rigid-ion Morse (force field) gives Mg₂GeSiO₆ [R3] (remark: without LO-TO splitting) a top optical phonon of 892 cm-1.
MACE-MPA-0 (machine-learned potential) predicts that GeTiO₃ [Amm2] (remark: without LO-TO splitting) has a top optical phonon of 621 cm-1.